When monoclinic CrWCl$_{2}$F$_{4}$ [C2/m, #12] is calculated with r2SCAN meta-GGA (remark: doubtful: it includes the strain energy of another functional's geometry), the ΔH$_{mix}$ relative to CrWF$_{6}$ (R$\bar{3}$) and CrWCl$_{6}$ (R$\bar{3}$) is 6.900 meV/atom.

We ran rev-vdW-DF2 on monoclinic ordered SrZnInAl$_{1.5}$Ga$_{0.5}$ [C2, #5] and found that its atomic volume is 23.1 A^3/atom.

We ran r²SCAN+SOC on tetragonal Nb$_{5}$In [P4/mmm, #123] and found that its calculated band-gap energy is 0.00 eV.

When Rh2CuAl [P4/mmm] is calculated with SevenNet-l3i5 (machine-learned potential), the atomic volume is 13.4 A^3/atom.